First-principles data

Formula; Symmetry; Case; Theory; ΔHf [eV atom⁻¹]; expt.
ReVO₆; Pc, monoclinic; -; r2SCAN+rVV10; -2.02; -
Ti₃YN₅; Cm, monoclinic; -; r²SCAN; -1.64; -
AlGeSe; P6₃mc, hexagonal; -; r2SCAN+rVV10; -0.57; -
Ta₂Hf₂Sr₂O₁₁; C2/c, monoclinic; -; HSE; -3.30; -
cubic perovskite CaCsCl₃; Pm-3m, cubic; -; r²SCAN; -2.62; -
TlBr; R-3, rhombohedral; -; r2SCAN+rVV10; -0.90; TlBr (Pm-3m): formation enthalpy -0.8975 eV/atom (298.15 K)
Al₇Fe₂Nb; Amm2, orthorhombic; -; GGA-PBEsol; -0.27; -
Re4Os5Pd; Amm2; no spin; r²SCAN; -0.05; -